Computed values

We ran DFT (r2SCAN) on SrCuCrS3 (space group Cmcm, orthorhombic) (absolute temperature 600 K) and found that its frequency below which heat is carried (50%) is 64 cm-1 and its frequency below which heat is carried (90%) is 171 cm-1.